thermal atomic layer deposition of ruthenium from (p-cymene)(1,3-cyclohexadiene)ruthenium and O₃ on the Ru(10-15) surface, doses: 10 Pa for 2 s then 100 Pa for 10 s, with 5 s purges, chd: 1,3-cyclohexadiene, cymene: p-cymene by a mean-field microkinetic model on optB88-vdW//rev-vdW-DF2 (worse than guessing on published processes) (remark: this model missed its lab check; every site acts as a step edge in the model; the precursor already loosens a ligand as it lands; the model has no sink for the precursor's carbon, so any that stays limits growth; saturation is unsure, as dense layers rebuild the surface; unlimited, CVD-like growth from an endless supply of gas; not yet steady) → net Ru atom uptake per ALD cycle at 300 °C 140 atoms/nm²
thermal ALD of RuSi using RuH₂(PF₃)₄ followed by SiH₄ and then H₂ on Ru/Si-terminated CsCl-type RuSi(110), doses: 10 Pa for 2 s then 100 Pa for 10 s then 100 Pa for 10 s, with 5 s purges by a mean-field microkinetic model on rev-vdW-DF2 (worse than guessing on published processes) (remark: this model missed its lab check; growth from the precursor alone may be false; self-limited growth, off the film's composition; not yet steady) → net Ru atom uptake per ALD cycle at 100 °C 1.2 atoms/nm², net Si atom uptake per ALD cycle at 100 °C 1.7 atoms/nm²